We ran BEEF-vdW on C6H8N2O2 (P21/c) (at 4.5 GPa) and found that its calculated direct gap Eg,dir is 2.197 eV.
When TaCoAg2Al4 (P4/mmm) is calculated with MACE-MPA-0 (machine-learned potential), the compression modulus is 132 GPa.
When ZnGeAs2 (Aem2) is calculated with DFT-r2SCAN, the ΔE relative to the I-42d configuration is 27.99 meV/atom.
We ran DFT-PBEsol on Hf2CoIn (P4/mmm) and found that its net spin moment is 0.21 Bohr magnetons per atom.
We ran DFT-PBEsol on CdSn4Se5 (I4/m) ((001) plane strained biaxially by +0.75%) and found that its volume is 25.9 Å^3/atom.
When PtMn (P4/mmm) (under uniaxial strain of +2.25% in the [100] direction) is calculated with MS-PBEl, the net spin moment is 0.00 Bohr magnetons per atom.
We ran DFT-r2SCAN on KPdF6 (R-3m) (under uniaxial strain of -3.6% in the [1-100] direction) and found that its volume is 14.0 Å^3/atom.
When 1T-SiTe2 (P-3m1) (under uniaxial strain of -2.4% in the [1-100] direction) is calculated with HSE06+D3(BJ), the calculated band gap is 0.00 eV.
When CTe2 (Pbcn) is calculated with r²SCAN+D3(BJ) (remark: doubtful), the effective mass of electrons is 0.70 mₑ.
When HfCuPb (Pnma) ((100) plane strained biaxially by +2%) is calculated with MS-B86bl, the DOS within ~0.4 eV of EF is 0.519 states/eV per atom.
When Pd6AuCu (P4/mmm) is calculated with DFT-PBEsol (remark: without LO-TO splitting), the highest phonon wavenumber at q = 0 (without LO–TO splitting) is 229 cm^-1.
We ran DFT-HSE06 on V3Mo3Sb2 (R32) (remark: doubtful: it includes the strain energy of another functional's geometry) and found that its formation energy per atom is -0.21 eV/atom.